Q: What does DFT-HSE06 give for ZnAl6SiN8 [Pm]?
A: The calculated direct gap Eg,dir is 4.198 eV.

Q: What does HSE06@PBE give for a 2D form of ordered SnS0.5Te0.5?
A: The calculated direct gap Eg,dir is 0.892 eV.

Task: estimate the PBE0 result for ScGe2SbTe5 [No. 156] (biaxial ε∥ = +1%, (10-10) plane).
Answer: calculated direct gap Eg,dir 1.299 eV

Task: estimate the PBE0 result for CdHg2Te3 [Imm2].
Answer: calculated direct gap Eg,dir 0.979 eV

Task: estimate the GLLB-SC result for dreyerite (bismuth orthovanadate) (-2.4% axial strain in the [110] direction).
Answer: calculated direct gap Eg,dir 3.861 eV

Q: What does DFT-r2SCAN give for a 2D form of MoSSe (isotropic in-plane strain of +3%)?
A: The calculated direct gap Eg,dir is 1.335 eV.

Task: estimate the DFT-HSE06 result for Cd3SeTe2 [No. 119] (P = 4.5 GPa).
Answer: calculated direct gap Eg,dir 1.463 eV

Q: What does rev-vdW-DF2 give for AlB2N3 [No. 193]?
A: The calculated direct gap Eg,dir is 2.989 eV.

Task: estimate the HSE06@PBE result for MoZrO5 [No. 6].
Answer: calculated direct gap Eg,dir 2.883 eV

Q: What does DFT-HSE06 give for cubic argentous oxide [No. 224] (biaxial ε∥ = +0.8%, (110) plane)?
A: The calculated direct gap Eg,dir is 1.200 eV.
Experiment gives unstrained Ag2O (Pn-3m) a band gap of 1.2 eV (approximate value).

Task: estimate the r²SCAN+rVV10 result for GaZnScO4 [No. 160].
Answer: calculated direct gap Eg,dir 2.875 eV

Q: What does DFT-HSE06 give for BiSbS3 [No. 5]?
A: The calculated direct gap Eg,dir is 2.261 eV.